We ran DFT-PBEsol on the band of the N-H stretch of weakly hydrogen-bonded NH bonded to Hf and Si (one mode per cell) at the reacting site after the step N-Hf(NH2)(NMe2)2* + NH3 → N-Hf(NH2)2(NMe2)* + HNMe2 (earlier: Hf(NMe2)4 binds at N-H and loses NMe2 as HNMe2, then NH3 replaces the grafted group's NMe2 with NH2, releasing HNMe2) on β-Si₃N₄(0001) with 6.0 NH₂/nm² and 6.0 NH/nm² (1.5 nm² per periodic cell) (remark: not checked against measurements; another conformer than in r2SCAN+rVV10; the product may have lower forms; rough, from few k-points) and found that its infrared intensity per cell, sum of the two in-plane polarizations is 90 km/mol. When SiHCl₃ on Ni/Si-terminated NiSi(111) with 0.6 iPr-dad nm⁻² preadsorbed (1.54 nm² cell, iPr-dad: 1,4-diisopropyl-1,4-diazabutadiene) is calculated with rev-vdW-DF2 (remark: this method missed its lab check on clean surfaces; the clean surface's cell may differ in width), the change in adsorbate binding energy from the clean surface (positive = weakened, negative = strengthened) is -0.11 eV. We ran DFT-r2SCAN on an O atom (bonded to 1 In, 2 Ga and 1 Zn; 3.05 Å from the defect) at an O vacancy with one H 2.7 Å away (charge -1; as H on metal; the missing O was bonded to 1 In, 1 Ga and 1 Zn; the metals nearest to the vacant site are In at 1.3 Å, Ga at 1.6 Å, Zn at 2.7 Å, In at 3.1 Å and Ga at 3.4 Å) in a-InGaZnO₄ cooled at a rate of 270 × 10¹² K/s (remark: such values missed their lab check; a learned potential made the glass; metals trap two of the electrons, and in HSE06 such forms are almost never as stable as charge +1; the sign means little, as η is near 1) and found that its ¹⁷O quadrupole coupling C_Q (eQV_zz/h) is -2.45 MHz and its asymmetry η_Q of the quadrupole coupling tensor is 0.97. When an oxygen vacancy near the a-SiO₂/β-Ga₂O₃(2̄01) interface (6.1 Å into the β-Ga2O3 from interface 1, at a site bonded to 4 Ga, Fermi level at the VBM of β-Ga2O3, against O2 molecules) is calculated with HISS (remark: one site in one model; not converged with the cell's size; not checked against measurements), the E_f (q = +2) is -2.67 eV. We ran DFT-HSE06 on Rh at the Si position in β-SiC (3C polytype, charge -1, spin 1, about Cs symmetry, nucleus: Si with 4 C at 1.87 to 1.90 Å, 3.08 Å from the atom with the most spin, mean of 2 alike) (remark: the ground state is unsure; the isotropic part lacks core polarization) and found that its ²⁹Si a_iso is -2.82 MHz and its anisotropic part b of the silicon-29 hyperfine interaction (where A∥ = a + 2b) is -0.28 MHz. When an O atom (bonded to 2 In, 1 Ga and 1 Zn at 1.91 to 2.41 Å) in non-crystalline In–Ga–Zn oxide with [In]:[Ga]:[Zn] = 2:1:1 (sample 8, generated by quenching, no defect introduced) is calculated with LAK on r²SCAN geometries (remark: such values missed their lab check; a learned potential made the glass), the ¹⁷O quadrupole coupling C_Q (eQV_zz/h) is -1.93 MHz. We ran HISS on Ge at the Ga position paired with a N self-interstitial in wurtzite GaN [P6₃mc] (N↑ − N↓ equivalent to 1 μB at q = +1 and 0 μB at q = 0) (remark: such values missed their lab check) and found that its reorganisation energy λ for q = +1, starting at the q = 0 equilibrium geometry is 0.85 eV, its Huang–Rhys factor in charge state +1, starting from the geometry of charge state 0 is 18, its energy of the effective phonon mode at charge +1, 1D configuration coordinate for the +1/0 transition is 42 meV, its reorganisation energy λ for q = 0, starting at the q = +1 equilibrium geometry is 0.74 eV, its Huang–Rhys factor in charge state 0, starting from the geometry of charge state +1 is 17 and its energy of the effective phonon mode at charge 0, 1D configuration coordinate for the +1/0 transition is 39 meV. When an O atom (bonded to 1 In and 2 Ga; 3.17 Å from the defect) at interstitial H (charge -1; as a hydroxyl; nearest metals Ga at 2.5 Å, Ga at 2.6 Å, In at 2.9 Å, In at 3.1 Å and Ga at 3.3 Å) in a-InGaO (In:Ga = 1:2) is calculated with HSE06 on r²SCAN geometries (remark: such values missed their lab check; a learned potential made the glass; it may ionize in a larger cell; metals trap two of the electrons, and in HSE06 such forms are almost never as stable as charge +1), the ¹⁷O quadrupole coupling C_Q (eQV_zz/h) is 5.90 MHz. We ran r²SCAN + defect scattering theory on the C interstitial paired with a Zr monovacancy in ZrAl [Cmcm] (in a hole beside the vacant site) (remark: not checked against measurements) and found that its orientationally averaged specific residual resistivity (dilute limit) is 50.9 μΩ cm per at.%, its dilute-limit defect resistivity per at.% for current along a is 23.6 μΩ cm per at.%, its b-axis residual resistivity per atomic percent in the dilute limit is 68.0 μΩ cm per at.% and its c-axis residual resistivity per atomic percent in the dilute limit is 61.1 μΩ cm per at.%. We ran PBEsol (partly with r²SCAN force constants) + T-matrix and Boltzmann transport on K at the Ga position in monoclinic Ga₂O₃ (1×10²⁰ defects per cm³ on octahedral gallium sites, each of charge -2, ignoring scattering by free electrons and holes, mean over crystal directions) (remark: the same calculation in r2SCAN missed its lab check on dopants that give free carriers; the defect's scattering is probably a little low; probably a little high, from the phonon mesh) and found that its decrease in the lattice contribution to the thermal conductivity at 300 K is 23 % and its defect contribution to the thermal resistivity at 300 K is 17 m K/kW. When Ca on Al's site next to S on N's site in wurtzite AlN [P63mc] (charge +1, spin 1/2, about Cs symmetry, nucleus: Al with 4 N at 1.86 to 1.90 Å, 1.9 Å from the atom with the most spin, mean of 2 alike) is calculated with PBEsol on HSE06 geometries, the net spin within the atom's Voronoi cell is -0.001 electrons. We ran HISS on an N vacancy near the interface of pseudomorphic Al₀.₅Ga₀.₅N on GaN(0001) (d = 1.6 Å from interface 1 into GaN, (0001) Ga-face of GaN abutting Al₀.₅Ga₀.₅N, NN: 4 Ga) (remark: one site in one model; shallow levels aren't counted) and found that its thermodynamically stable charge state for E_F at the GaN valence band maximum is 3 e and its most stable defect charge when the Fermi energy is at the bottom of the GaN conduction band is -1 e. When an In atom (bonded to 5 O; 1.96 Å from the defect) at an O vacancy (charge +2; the missing O was bonded to 4 In; nearest metals In at 2.0 Å, In at 2.3 Å, In at 2.3 Å, In at 2.4 Å and Ga at 3.8 Å) in non-crystalline In–Ga–Zn oxide with [In]:[Ga]:[Zn] = 2:3:1 is calculated with LAK on r²SCAN geometries (remark: such values missed their lab check, which had only other elements; a learned potential made the glass; includes a lasting rearrangement of the glass; the sign means little, as η is near 1), the ¹¹⁵In NQCC (C_Q) is -144 MHz. We ran PBE0-D3(BJ)/SMD//B3LYP-D4 on the splitting of Si(OSiH₃)(OH)F-OSiH₃ (model cluster for SiO₂) at its Si–O bond by the HF₂⁻ anion together with the NH₄⁺ cation in aqueous medium (associative route in 1 M pre-associated etchant with 3 extra explicit solvent waters) (remark: this method missed its lab check; in ωB97M-V/SMD it lies below a neighboring minimum, so is no barrier from that side; the vibrations don't confirm a saddle) and found that its Gibbs free energy of the second transition state (H transfer) relative to the separated reactants at 25 °C is 32.5 kJ mol⁻¹. We ran DFT-PBEsol on diffusion of the pair of substitutional Mn and a vacancy on Si sites along the (131) twin boundary in C54 TiSi2 (with a the shortest axis and c the longest) (remark: not checked against measurements) and found that its energy change on moving the defect from bulk TiSi₂ to the boundary (negative if energetically favourable) is -1.86 eV. When the reaction TaCl5 → TaCl4* + Cl* (dissociative adsorption) on clean Rh(111) (in-plane supercell area 0.99 nm²) is calculated with transition-state theory on rev-vdW-DF2//r²SCAN+rVV10 (remark: r2SCAN+rVV10 missed its lab check on barriers; its electronic state is in doubt; r2SCAN+rVV10's magnetism here may be an artefact), the base-10 logarithm of the rate constant (s⁻¹) at 100 °C, with the adsorbed state as the initial state is 11.3, the base-10 logarithm of the rate constant (s⁻¹) at 200 °C, with the adsorbed state as the initial state is 11.5, the base-10 logarithm of the rate constant (s⁻¹) at 300 °C, with the adsorbed state as the initial state is 11.6 and the base-10 logarithm of the rate constant (s⁻¹) at 400 °C, with the adsorbed state as the initial state is 11.7. When β-phase Ga₂O₃ (C2/m) at a doping level of 3.2×10²¹ cm⁻³ (La substituting for 8.33% of the Ga atoms) (neutral dopants periodically arranged on sites with 6-fold oxygen coordination, undoped lattice constants from r2SCAN, SOC omitted) is calculated with HSE06 on r²SCAN geometries (remark: not checked against measurements; the host is distorted throughout the cell), the number of free carriers per dopant atom in the host bands is 0.00. We ran DFT-r2SCAN on an In atom (bonded to 6 O; 2.35 Å from the defect) at interstitial H (charge +1; as a hydroxyl; nearest metals In at 2.4 Å, In at 2.6 Å, In at 2.7 Å, Ga at 2.8 Å and Ga at 2.8 Å) in non-crystalline In–Ga–Zn oxide with [In]:[Ga]:[Zn] = 4:1:1 (remark: not checked against measurements; a learned potential made the glass; includes a lasting rearrangement of the glass; without the cell's charged background, about 0.2 eV higher per unit of positive charge; with the core hole its sign may differ) and found that its initial-state indium 1s core-electron binding energy minus its mean value in the film without defects is 0.33 eV and its initial-state In 1s core-level shift (CLS) from the same atom's binding energy in the pristine structure is 0.31 eV. We ran HSE06 on r²SCAN geometries on a Zn atom (bonded to 4 O; 2.36 Å from the defect) at an O vacancy holding one H (charge -1; as H on metal; the missing O was bonded to 1 In and 2 Zn; nearest metals Zn at 1.6 Å, Zn at 1.8 Å, In at 1.8 Å, In at 2.8 Å and Zn at 2.8 Å) in non-crystalline In–Ga–Zn oxide with [In]:[Ga]:[Zn] = 1:1:4 (remark: such values missed their lab check; a learned potential made the glass; metals trap two of the electrons, and in HSE06 such forms are almost never as stable as charge +1) and found that its ⁶⁷Zn quadrupolar coupling constant C_Q is -32.3 MHz. We ran DFT-HSE06 on N at the O position paired with an O monovacancy in cubic Sc₂O₃ (lowest formation energy configuration for each q) (remark: its two charges lie on unlike sites or axes; not checked against measurements) and found that its E(+1/0) - E_VBM is 3.87 eV, its ∂(ε(+1/0) − E_VBM)/∂P is -7 meV/GPa and its pressure coefficient of E_C − ε(+1/0) is 15 meV/GPa. We ran DFT-HSE06 on F on O's site next to a vacancy of O in alpha-quartz SiO2 [P3221] (net spin 1 μB at charge +2 and 0 μB at charge +1, in a metastable form at charge +2) (remark: one charge is never the lowest (negative U); the pair isn't bound at some charges; the carrier changes its orbital on the way; from an extrapolated curve; such barriers missed their lab check, and real ones can be far lower) and found that its classical barrier for hole capture at charge state +1 (configuration-coordinate diagram) is 0.57 eV and its ΔE_b for h⁺ capture (Marcus), initial charge state +1 is 0.58 eV. We ran DFT-r2SCAN on an O atom (bonded to 4 In; to 3 In without the defect; 3.97 Å from the defect) at interstitial H (charge -1; as a hydroxyl; nearest metals In at 2.4 Å, In at 2.5 Å, In at 2.7 Å, In at 2.9 Å and In at 2.9 Å) in a-In₂O₃ (remark: not checked against measurements; a learned potential made the glass; it may ionize in a larger cell; metals trap two of the electrons, and in HSE06 such forms are almost never as stable as charge +1; includes a lasting rearrangement of the glass; without the cell's charged background, about 0.2 eV higher per unit of positive charge; with the core hole its sign may differ) and found that its initial-state oxygen 1s core-electron binding energy minus its mean value in the film without defects is 0.29 eV and its initial-state O 1s core-level shift (CLS) from the same atom's binding energy in the pristine structure is 0.14 eV. We ran HSE06 on r²SCAN geometries on an H atom (neighbours Ga at 1.61 Å (which has 3 O); nearest O at 2.54 and 2.57 Å; H at 1.82 Å) at an O vacancy holding two H (charge +1; as two H on metals; the missing O was bonded to 2 Ga and 1 Zn; nearest metals Ga at 1.8 Å, Ga at 2.2 Å, Zn at 2.3 Å, Ga at 2.9 Å and Ga at 3.2 Å) in a-GaZnO (Ga:Zn = 5:1) (remark: a learned potential made the glass; the structure isn't a minimum in HSE06; this form is never the stable one in HSE06) and found that its N_s↑ − N_s↓ in the atom's PAW sphere is 0.085 electrons. When a Ga atom (bonded to 5 O; 3.25 Å from the defect) at interstitial H (charge -1; as H on metal; nearest metals In at 1.9 Å, In at 1.9 Å, In at 2.4 Å, In at 3.1 Å and In at 3.2 Å) in a-InGaO (In:Ga = 3:1) is calculated with LAK on r²SCAN geometries (remark: such values missed their lab check; a learned potential made the glass; usually not the lowest form at this charge), the NQCC C_Q for Ga-71 is -14.0 MHz. We ran HSE06 on r²SCAN+rVV10 geometries on RP-phase Sr₅Ti₄O₁₃ with 1 Ba_Sr per 2 f.u. (stress-free, space group Amm2) (remark: not checked against measurements; its symmetry isn't settled) and found that its calculated E_g is 3.3 eV. We ran optB88-vdW//rev-vdW-DF2 on the reaction Cu(dmap)2* → Cu(dmap)* + dmap* on Al-terminated θ-CuAl2(001) precovered with 10.9 O per nm² (1.83 nm² cell, dmap: 1-dimethylamino-2-propoxide) (remark: the same calculation in rev-vdW-DF2 missed its lab check on clean surfaces' barriers; the layer has a lower arrangement that the search missed; the surface itself rearranges; the layer rearranges into a higher form than its reference, and a lower one may exist; the clean surface was searched harder than the layer; it binds differently on the clean surface; the clean surface's cell may differ in width; the clean surface's value is doubtful) and found that its transition-state energy relative to that on the clean surface, both referenced to the gas phase is 0.81 eV. When the gas-phase reaction Ru(acac)2(CO) + cyclo[NHSiH2NHSiH2] → RuH(cyclo[NSiH2NHSiH2])(acac)2(CO) (second reactant: a molecular model of a silazane ring of two Si; surface modeled: silicon nitride; acac: acetylacetonate) is calculated with PBE0-D3(BJ)//ωB97X-D3(BJ) (remark: not checked against measurements; the pair has a much lower bound form, so the molecule may stay on the site instead; the product's new H bridges the metal and a ligand's carbon; a structure keeps a stray imaginary mode; a species has a lower, rearranged form; the path may end in a higher isomer of the product), the reaction enthalpy ΔH_r (298 K) is 80.3 kJ mol⁻¹. When the gas-phase formation of Ta(CH₃O)₂(OH)₃ and CH₃OH from Ta(CH₃O)₃(OH)₂ and H₂O by protonolysis is calculated with ωB97X-D3(BJ), the S(products) − S(reactants) at 298 K and 1 bar is 5.2 J/(mol K) and the ZPE correction to ΔH_rxn is 4.0 kJ mol⁻¹. We ran binary-encounter-Bethe (BEB) theory on G0W0 levels//ωB97X-D3(BJ) on gaseous Co(CO)(NO)(NMe3) (name: carbonyl(nitrosyl)(trimethylamine)cobalt) (remark: not checked against measurements; spin-contaminated) and found that its maximum total ionisation cross section by electron impact is 22.1 Å² and its E(σ_max) for electron-impact ionization is 88 eV. We ran harmonic transition-state theory on r²SCAN+rVV10//rev-vdW-DF2 on the reaction Ir(MeCp)(chd)* → Ir(MeCp)* + chd* on Ir(211) precovered with 1.6 (MeCp) per nm² (1.82 nm² cell, chd: 1,3-cyclohexadiene) (remark: the same calculation in rev-vdW-DF2 missed its lab check on clean surfaces' barriers; may be too fast, as any rise to the separated fragments isn't counted) and found that its log₁₀ of the reaction probability per gas-surface collision at 300 °C, without blocking by the layer is 0.0. We ran r²SCAN+rVV10 on the band of the skeletal bend at C bonded to three C, Pt and Ru (mixed with the C-C stretch of CH2 bonded to C and Ru; rock of CH2 bonded to C and Ru; the highest in wavenumber of 4 such; one mode per cell) at the reacting site after the step Pt(MeCp)Me3 → C9H15Pt* + H* (Pt(MeCp)Me3 dissociates at a C-H bond of the ring's methyl) on Ru(0001) surface with a (2×2) overlayer of O in hcp hollows at 0.25 ML coverage (1.0 nm² per periodic cell) (remark: such values missed their lab check in r2SCAN+rVV10; the product may have lower forms) and found that its harmonic frequency ω is 655 1/cm and its ω_harm (D in place of H) is 602 1/cm. We ran RPBE on r²SCAN geometries on the Cr interstitial in WN [Pm3̄m] (remark: not checked against measurements) and found that its dissolution energy of Cr, referenced to bulk Cr is -0.34 eV.